We ran HSE06 on InB2As3 in #119 and found that its theoretical smallest direct gap is 0.704 eV.
When Cu2B2STe3 in C2 is calculated with r²SCAN, the formation energy is 0.00 eV/atom.